PBEsol on r2SCAN geometries run on m-HfO2(001) with TiN(111) top and bottom electrodes, model's 4 Hf atoms bonded to five O and one Ti in the monoclinic HfO2(001) in a stack (remark: atoms' shifts narrowly missed their lab check; one small model of the interface; the shift's zero is unsure by a few tenths of an eV; the frozen core made Hf's shifts 21% too large in test molecules) finished: average initial-state Hf 4f BE shift vs. the mean BE in m-HfO2(001) at 3–5.5 Å from the metal = -0.53 eV, minimum Hf 4f initial-state CLS relative to the average binding energy 3 to 5.5 Å from the metal in m-HfO2(001) = -1.06 eV, maximum initial-state Hf 4f core-level shift relative to the mean line in monoclinic HfO2(001) at 3 to 5.5 Å from the metal = -0.27 eV
PBEsol on HSE06 geometries run on amorphous La2O3 on amorphous HfO2, model's 18 Hf atoms bonded to six O in the amorphous HfO2 in a stack (remark: atoms' shifts narrowly missed their lab check; one small model of the interface; the frozen core made Hf's shifts 21% too large in test molecules) finished: mean Hf 4f chemical shift (initial state) from the average binding energy in the bulk-like region of the amorphous HfO2 = -0.18 eV, lowest initial-state Hf 4f BE shift with respect to the average line position inside the a-HfO2 = -0.78 eV, highest initial-state Hf 4f binding energy shift with respect to the average inside the a-HfO2 = 0.38 eV
PBEsol on HSE06 geometries run on (001)-oriented monoclinic HfO2 on amorphous SiO2, model's 3 Hf atoms bonded to six O in the monoclinic HfO2 in a stack (remark: atoms' shifts narrowly missed their lab check; one small model of the interface; the frozen core made Hf's shifts 21% too large in test molecules) finished: mean initial-state Hf 4f binding-energy shift (relative to the mean line inside the monoclinic HfO2) = -0.39 eV, lowest initial-state Hf 4f binding-energy shift (relative to the mean line inside the monoclinic HfO2) = -0.49 eV, highest initial-state Hf 4f binding-energy shift (relative to the mean line inside the monoclinic HfO2) = -0.24 eV
PBEsol on r2SCAN geometries run on monoclinic HfO2(001) between TaN(001) electrodes, model's 14 Hf atoms bonded to six O in the monoclinic HfO2(001) in a stack (remark: atoms' shifts narrowly missed their lab check; one small model of the interface; the stack has a lower, rebuilt form; the shift's zero is unsure by a few tenths of an eV; the frozen core made Hf's shifts 21% too large in test molecules) finished: average initial-state Hf 4f BE shift vs. the mean BE in m-HfO2(001) at 3–5.5 Å from the metal = -0.12 eV, minimum Hf 4f initial-state CLS relative to the average binding energy 3 to 5.5 Å from the metal in m-HfO2(001) = -0.93 eV, maximum initial-state Hf 4f core-level shift relative to the mean line in monoclinic HfO2(001) at 3 to 5.5 Å from the metal = 0.59 eV
PBEsol on r2SCAN geometries run on amorphous HfO2 between W(110) electrodes, model's 2 Hf atoms bonded to four O and one W in the amorphous HfO2 in a stack (remark: atoms' shifts narrowly missed their lab check; one small model of the interface; the stack has a lower, rebuilt form; the shift's zero is unsure by a few tenths of an eV; the frozen core made Hf's shifts 21% too large in test molecules) finished: average initial-state Hf 4f chemical shift referenced to the mean peak position in amorphous HfO2 between 3 and 5.5 Å from the metal = -0.57 eV, minimum initial-state contribution to the Hf 4f binding-energy shift, measured from the mean line 3 to 5.5 Å into the amorphous HfO2 from the metal = -0.71 eV, highest Hf 4f binding energy shift in the initial-state approximation, relative to the average binding energy in amorphous HfO2 at 3–5.5 Å from the metal = -0.42 eV
PBEsol on r2SCAN geometries run on Ti3AlC(001)/amorphous HfO2/Ti3AlC(001), model's 5 Hf atoms bonded to five O and one Al in the amorphous HfO2 in a stack (remark: atoms' shifts narrowly missed their lab check; one small model of the interface; the stack's own moments are left out; the shift's zero is unsure by a few tenths of an eV; the frozen core made Hf's shifts 21% too large in test molecules) finished: average initial-state Hf 4f chemical shift referenced to the mean peak position in amorphous HfO2 between 3 and 5.5 Å from the metal = -0.37 eV, minimum initial-state contribution to the Hf 4f binding-energy shift, measured from the mean line 3 to 5.5 Å into the amorphous HfO2 from the metal = -0.81 eV, highest Hf 4f binding energy shift in the initial-state approximation, relative to the average binding energy in amorphous HfO2 at 3–5.5 Å from the metal = 0.18 eV
PBEsol on HSE06 geometries run on HfO2/GaN(0001) stack, model's 2 Hf atoms bonded to four O and two N in the amorphous HfO2 in a stack (remark: atoms' shifts narrowly missed their lab check; one small model of the interface; the frozen core made Hf's shifts 21% too large in test molecules) finished: mean Hf 4f chemical shift (initial state) from the average binding energy in the bulk-like region of the amorphous HfO2 = 0.30 eV, lowest initial-state Hf 4f BE shift with respect to the average line position inside the a-HfO2 = 0.26 eV, highest initial-state Hf 4f binding energy shift with respect to the average inside the a-HfO2 = 0.34 eV
PBEsol on HSE06 geometries run on o-Hf0.5Zr0.5O2(100) on a-Al2O3, model's 24 Hf atoms bonded to seven O in the orthorhombic Hf0.5Zr0.5O2 in a stack (remark: atoms' shifts narrowly missed their lab check; one small model of the interface; the alloy is an ordered stand-in; the frozen core made Hf's shifts 21% too large in test molecules) finished: mean initial-state Hf 4f binding-energy shift (relative to the mean line inside the orthorhombic Hf0.5Zr0.5O2) = -0.03 eV, lowest initial-state Hf 4f binding-energy shift (relative to the mean line inside the orthorhombic Hf0.5Zr0.5O2) = -0.60 eV, highest initial-state Hf 4f binding-energy shift (relative to the mean line inside the orthorhombic Hf0.5Zr0.5O2) = 0.49 eV